DFT results

* HfZrTi2P2 (I4mm): PBEsol elastic constant C33 328.5 GPa, elastic constant C44 96.47 GPa, Poisson's ratio (Hill average) 0.261, longitudinal speed of sound in a polycrystal 6.265 km/s, transverse speed of sound in a polycrystal 3.563 km/s, elastic Debye temperature 469.7 K
* Hf2V3Mn (R-3m): HSE06 elastic constant C33 296.9 GPa, elastic constant C44 47.51 GPa, Poisson's ratio (Hill average) 0.347, longitudinal speed of sound in a polycrystal 5.064 km/s, transverse speed of sound in a polycrystal 2.453 km/s, elastic Debye temperature 329.7 K
* Ba4As2BrI (R-3m): PBEsol elastic constant C33 36.31 GPa, elastic constant C44 17.74 GPa, Poisson's ratio (Hill average) 0.267, longitudinal speed of sound in a polycrystal 3.121 km/s, transverse speed of sound in a polycrystal 1.760 km/s, elastic Debye temperature 172.5 K
* Nb3W2V (P4/mmm): PBEsol elastic constant C33 337.2 GPa, elastic constant C44 44.02 GPa, Poisson's ratio (Hill average) 0.374, longitudinal speed of sound in a polycrystal 5.073 km/s, transverse speed of sound in a polycrystal 2.276 km/s, elastic Debye temperature 302.6 K
* Mo6RuAlC4 (P-6m2): PBEsol elastic constant C33 448.5 GPa, elastic constant C44 119.4 GPa, Poisson's ratio (Hill average) 0.292, longitudinal speed of sound in a polycrystal 7.151 km/s, transverse speed of sound in a polycrystal 3.873 km/s, elastic Debye temperature 562.2 K
* Ta2Mo3VC3 (P3m1): PBEsol elastic constant C33 485.4 GPa, elastic constant C44 128.4 GPa, Poisson's ratio (Hill average) 0.268, longitudinal speed of sound in a polycrystal 6.542 km/s, transverse speed of sound in a polycrystal 3.683 km/s, elastic Debye temperature 526.4 K
* HfZrPtSe6 (P3m1): rVV10 elastic constant C33 40.54 GPa, elastic constant C44 13.56 GPa, Poisson's ratio (Hill average) 0.241
* BaLaCoS4 (I4mm): PBEsol elastic constant C33 88.74 GPa, elastic constant C44 23.48 GPa, Poisson's ratio (Hill average) 0.313, longitudinal speed of sound in a polycrystal 4.514 km/s, transverse speed of sound in a polycrystal 2.353 km/s, elastic Debye temperature 281.4 K
* HfSnS2Te2 (P-3m1): rVV10 elastic constant C33 40.17 GPa, elastic constant C44 11.92 GPa, Poisson's ratio (Hill average) 0.271
* Sr2CuSi (R3m): PBEsol elastic constant C33 40.59 GPa, elastic constant C44 4.09 GPa, Drude plasma energy (mean over directions) 2.883 eV, Drude plasma energy (in the basal plane) 3.492 eV, Drude plasma energy (along c) 0.744 eV, resistivity times mean free path, ρλ (mean over directions) 22.98 10⁻¹⁶ Ω m²
* BaCaSbF (P4/nmm): PBEsol elastic constant C33 42.99 GPa, elastic constant C44 17.77 GPa, Poisson's ratio (Hill average) 0.295, longitudinal speed of sound in a polycrystal 3.521 km/s, transverse speed of sound in a polycrystal 1.897 km/s, elastic Debye temperature 206.4 K
* AgZnAsO4 (I-4): PBEsol elastic constant C33 40.19 GPa, elastic constant C44 20.93 GPa, Poisson's ratio (Hill average) 0.348, longitudinal speed of sound in a polycrystal 3.643 km/s, transverse speed of sound in a polycrystal 1.757 km/s, elastic Debye temperature 240.6 K
* W2Mo3C5 (P-6m2): PBEsol elastic constant C33 936.2 GPa, elastic constant C44 294.8 GPa, Poisson's ratio (Hill average) 0.209, longitudinal speed of sound in a polycrystal 8.083 km/s, transverse speed of sound in a polycrystal 4.903 km/s, elastic Debye temperature 743.5 K
* Zn2NiSi (P63/mmc): PBEsol elastic constant C33 235.3 GPa, elastic constant C44 29.22 GPa, Poisson's ratio (Hill average) 0.330, longitudinal speed of sound in a polycrystal 5.493 km/s, transverse speed of sound in a polycrystal 2.764 km/s, elastic Debye temperature 392.7 K
* Zr3C2N (I4/mmm): r2SCAN elastic constant C33 507.4 GPa, elastic constant C44 176.5 GPa, Poisson's ratio (Hill average) 0.198, longitudinal speed of sound in a polycrystal 8.495 km/s, transverse speed of sound in a polycrystal 5.216 km/s, elastic Debye temperature 733.6 K
* Y2ZrP3 (I4/mmm): PBEsol elastic constant C33 272.6 GPa, elastic constant C44 51.56 GPa, Poisson's ratio (Hill average) 0.227, longitudinal speed of sound in a polycrystal 6.455 km/s, transverse speed of sound in a polycrystal 3.837 km/s, elastic Debye temperature 462.8 K
* BaSnTe2 (R-3m): PBEsol elastic constant C33 58.80 GPa, elastic constant C44 34.73 GPa, Poisson's ratio (Hill average) 0.276, longitudinal speed of sound in a polycrystal 3.349 km/s, transverse speed of sound in a polycrystal 1.862 km/s, elastic Debye temperature 185.9 K
* Ta3WN4 (P-6m2): PBEsol elastic constant C33 779.5 GPa, elastic constant C44 196.8 GPa, Poisson's ratio (Hill average) 0.249, longitudinal speed of sound in a polycrystal 6.577 km/s, transverse speed of sound in a polycrystal 3.800 km/s, elastic Debye temperature 573.9 K
* hexagonal lanthanum oxide (P-3m1): PBEsol elastic constant C33 133.8 GPa, elastic constant C44 64.57 GPa, Poisson's ratio (Hill average) 0.342, longitudinal speed of sound in a polycrystal 5.192 km/s, transverse speed of sound in a polycrystal 2.547 km/s, elastic Debye temperature 337.9 K; vs measured: Debye temperature = 433 K
* Al3P2N (P-4m2): PBEsol elastic constant C33 155.9 GPa, elastic constant C44 64.05 GPa, Poisson's ratio (Hill average) 0.278, Vickers hardness (empirical estimate) 8.878 GPa, longitudinal speed of sound in a polycrystal 8.494 km/s, transverse speed of sound in a polycrystal 4.710 km/s
* Ti3C2N (P-3m1): HSE06 elastic constant C33 598.3 GPa, elastic constant C44 223.2 GPa, Poisson's ratio (Hill average) 0.188, longitudinal speed of sound in a polycrystal 10.71 km/s, transverse speed of sound in a polycrystal 6.635 km/s, elastic Debye temperature 1020 K
* CsK2Ag3Sb2 (R-3m): PBEsol elastic constant C33 35.40 GPa, elastic constant C44 15.48 GPa, Poisson's ratio (Hill average) 0.260, longitudinal speed of sound in a polycrystal 2.714 km/s, transverse speed of sound in a polycrystal 1.546 km/s, elastic Debye temperature 162.3 K
* LaCd3Al2 (P6/mmm): PBEsol elastic constant C33 124.6 GPa, elastic constant C44 33.26 GPa, Drude plasma energy (mean over directions) 4.702 eV, Drude plasma energy (in the basal plane) 4.668 eV, Drude plasma energy (along c) 4.768 eV, resistivity times mean free path, ρλ (mean over directions) 14.10 10⁻¹⁶ Ω m²
* In2GaAl2Sb5 (I-4m2): PBEsol elastic constant C33 71.61 GPa, elastic constant C44 32.59 GPa, Poisson's ratio (Hill average) 0.276, Vickers hardness (empirical estimate) 3.861 GPa, longitudinal speed of sound in a polycrystal 4.013 km/s, transverse speed of sound in a polycrystal 2.232 km/s
* BaTlO6I (P312): PBEsol elastic constant C33 81.71 GPa, elastic constant C44 29.88 GPa, Poisson's ratio (Hill average) 0.335, longitudinal speed of sound in a polycrystal 4.274 km/s, transverse speed of sound in a polycrystal 2.130 km/s, elastic Debye temperature 278.9 K
* Nb2Fe (P-3m1): PBEsol elastic constant C33 293.7 GPa, elastic constant C44 94.04 GPa, Poisson's ratio (Hill average) 0.342, longitudinal speed of sound in a polycrystal 5.934 km/s, transverse speed of sound in a polycrystal 2.905 km/s, elastic Debye temperature 394.6 K
* NaAgTiF6 (P312): PBEsol elastic constant C33 31.58 GPa, elastic constant C44 8.06 GPa, Poisson's ratio (Hill average) 0.350, longitudinal speed of sound in a polycrystal 3.300 km/s, transverse speed of sound in a polycrystal 1.584 km/s, elastic Debye temperature 215.9 K
* La2Rh3Ni (R-3m): PBEsol elastic constant C33 228.0 GPa, elastic constant C44 34.96 GPa, Poisson's ratio (Hill average) 0.360, longitudinal speed of sound in a polycrystal 4.492 km/s, transverse speed of sound in a polycrystal 2.103 km/s, elastic Debye temperature 271.5 K
* GaAl5P5Sb (P3m1): PBEsol elastic constant C33 154.4 GPa, elastic constant C44 35.93 GPa, Poisson's ratio (Hill average) 0.282, Vickers hardness (empirical estimate) 5.965 GPa, longitudinal speed of sound in a polycrystal 6.503 km/s, transverse speed of sound in a polycrystal 3.584 km/s
* MnAuNi (I4mm): PBEsol (remark: not the ground state) elastic constant C33 194.9 GPa, elastic constant C44 97.44 GPa, largest spin moment on one atom 3.398 μB
* In4GaAlN6 (P3m1): PBEsol elastic constant C33 286.5 GPa, elastic constant C44 54.02 GPa, Poisson's ratio (Hill average) 0.313, Vickers hardness (empirical estimate) 9.671 GPa, longitudinal speed of sound in a polycrystal 6.081 km/s, transverse speed of sound in a polycrystal 3.174 km/s
* Mg3Y2La (P4/mmm): r2SCAN elastic constant C33 47.39 GPa, elastic constant C44 36.07 GPa, Poisson's ratio (Hill average) 0.289